{"formula": "K6CoSe4", "sg": "P63mc", "xc": "r2SCAN+rVV10", "density [g/cm³]": 2.93, "energy above competing phases [meV/atom]": -9, "cohesive energy [eV/atom]": 3.10}
{"formula": "RhSCl", "sg": "F-43m", "case": "temperature: 300", "xc": "r2SCAN meta-GGA", "lattice thermal conductivity in its best direction at 300 K by the Boltzmann equation in r2SCAN [W/(m K)]": 11.36, "lattice thermal conductivity in its worst direction at 300 K by the Boltzmann equation in r2SCAN [W/(m K)]": 11.36, "ratio of the best direction's lattice thermal conductivity to the worst's at 300 K by the Boltzmann equation in r2SCAN": 1.00, "mean lattice thermal conductivity with one isotope of each element at 300 K by the Boltzmann equation in r2SCAN [W/(m K)]": 11.45, "mean width of the phonons, as a share of their frequency, at 300 K by the Boltzmann equation in r2SCAN [%]": 0.7, "share of the lattice thermal conductivity that is tunnelling between modes at 300 K by the Boltzmann equation in r2SCAN [%]": 2}
{"formula": "SrAcTl2", "sg": "Amm2", "xc": "PET-MAD, harmonic, on a structure that the potential relaxed and DFT didn't", "lowest optical phonon at Γ (negative if imaginary) by a learned potential [cm⁻¹]": 47, "highest phonon at Γ without the LO shift by a learned potential [cm⁻¹]": 108, "lowest phonon among the waves that double the cell (negative if imaginary) by a learned potential [cm⁻¹]": 22, "most imaginary phonon (negative, or 0 if there is none) by a learned potential [cm⁻¹]": 0, "top of the phonon spectrum by a learned potential [cm⁻¹]": 113, "mean phonon frequency by a learned potential [cm⁻¹]": 69}
{"formula": "K2Ca4USi4O16", "sg": "P-1", "xc": "r2SCAN, of the electrons alone, at long wavelengths", "refractive index": 1.690, "birefringence": 0.057}
{"formula": "V2TcOs", "sg": "Fm-3m", "xc": "r2SCAN meta-GGA", "net magnetic moment [μB per atom]": 0.15}
{"formula": "Y2Zn3P4", "sg": "P63/mmc", "case": "temperature: 300", "xc": "Boltzmann equation in PET-MAD, on a structure that the potential relaxed and DFT didn't", "share of the lattice thermal conductivity that is tunnelling between modes at 300 K by the Boltzmann equation in a learned potential [%]": 3, "share of the heat-carrying phonons' scattering that is by four-phonon collisions at 300 K by the Boltzmann equation in a learned potential [%]": 9, "free path beyond which half of the heat is carried at 300 K by the Boltzmann equation in a learned potential [nm]": 36.1}
{"formula": "LiSnBr3", "sg": "R3c", "xc": "r2SCAN+rVV10", "density [g/cm³]": 4.22, "energy above competing phases [meV/atom]": 25, "cohesive energy [eV/atom]": 3.08}
{"formula": "Na2Pd", "sg": "I4/mmm", "case": "without spin polarization", "xc": "r2SCAN meta-GGA", "density [g/cm³]": 3.61, "cohesive energy [eV/atom]": 2.09, "states at Fermi level [per eV per atom]": 0.293}